* a-SiOₓ (x = 1.5, Si₄₄O₆₆ model), reaction Si-O + H2 → Si-H + H-O of one molecule with one Si-O bond, single site selected for low E_TS, d(Si–O) = 1.66 Å, θ(Si–O–Si) = 147°, attacked Si bonded to 2 O + 2 Si, leaving O to 2 Si: transition-state theory on r2SCAN+rVV10 (remark: not checked against measurements; the glass is a bond-switching model; no tunnelling or back reaction) log10 of the attempt frequency in s⁻¹ at 25 °C, including the zero-point energy factor 10.5, intrinsic rate constant at 400 °C with the molecule in place at the bond (log10 of the value in s⁻¹) -4.3, log10 of the reaction rate per bond in s⁻¹ at 400 °C, in equilibrium with the gas at 1 bar -7.2, log10 of the attempt frequency in s⁻¹ at 400 °C, including the zero-point energy factor 10.3, intrinsic rate constant at 900 °C with the molecule in place at the bond (log10 of the value in s⁻¹) 1.7, log10 of the reaction rate per bond in s⁻¹ at 900 °C, in equilibrium with the gas at 1 bar -1.3